Simulation summary

DFT (r2SCAN) gives KPb2 (space group P63/mmc) a reflectance (450 nm) of 57 %, a reflectance (550 nm) of 67 %, a reflectance (633 nm) of 69 % and a reflectance (650 nm) of 70 %.

DFT (r2SCAN) predicts that strontium platinum boride (SrPt2B) (space group P6222, No. 180) has a states at Fermi level with spin-orbit coupling of 0.48 per eV per atom.